Simulation summary

Formula & System & Method & Remark & ⁶³Cu anisotropic hyperfine constant b (A∥ = a + 2b) [MHz] \\
\hline
argutite (germanium dioxide) & Cu(Ge) center, charge -2, spin 1/2, about C2h symmetry, nucleus: Cu with 6 O at 1.95 to 2.05 Å, part of the defect and with the most spin & r2SCAN on HSE06 geometries & transition-metal guests' couplings missed their lab check; the orbital term is left out, and may be large & 254 \\